## Ti-decorated Σ5 (310)[001] symmetric tilt grain boundary in bcc W, substitutional at W site, 1.26 solute atoms/nm²
r²SCAN + Landauer transport results
remark: this method missed its lab check on pure metals' clean boundaries; the solute hardly binds there; the solute's site lies off the boundary plane; may not be converged
ΔγGB (specific resistance change from the clean GB): 0.070 fΩ m²
resistance-area product: 1.21 fΩ m²
mean probability of electron backscattering at the interface: 51.2 %
Landauer–Büttiker conductance per unit area: 0.4242 ×10¹⁵ S/m²

## Ta at the Σ9 (114)[1-10] symmetric tilt grain boundary in fcc Ir, substituting for Ir, 3.19 solute atoms per nm²
LAK + Landauer transport results
remark: the same calculation in r2SCAN missed its lab check on pure metals' clean boundaries; a lower structure may exist; may not be converged
ΔγGB (specific resistance change from the clean GB): 0.173 fΩ m²
resistance-area product: 0.743 fΩ m²
mean probability of electron backscattering at the interface: 60.0 %
Landauer–Büttiker conductance per unit area: 0.8081 ×10¹⁵ S/m²

## fcc Rh Σ9 (114)[1-10] symmetrical tilt grain boundary containing Ag, substitutional at Rh site, 3.26 solute atoms/nm²
r²SCAN + Landauer transport results
remark: this method missed its lab check on pure metals' clean boundaries; may not be converged
ΔγGB (specific resistance change from the clean GB): 0.161 fΩ m²
resistance-area product: 0.570 fΩ m²
mean probability of electron backscattering at the interface: 57.5 %
Landauer–Büttiker conductance per unit area: 1.008 ×10¹⁵ S/m²

## Cu on the Al site at the (112)[1-10] symmetric tilt grain boundary of θ-CuAl2, 1.21 at/nm² of solute
PBEsol + Landauer transport results
remark: the same calculation in r2SCAN missed its lab check on pure metals' clean boundaries; may include another fault beside the boundary; a lower structure may exist; may not be converged
ΔγGB (specific resistance change from the clean GB): -0.020 fΩ m²
resistance-area product: 0.496 fΩ m²
mean probability of electron backscattering at the interface: 33.8 %
Landauer–Büttiker conductance per unit area: 0.6803 ×10¹⁵ S/m²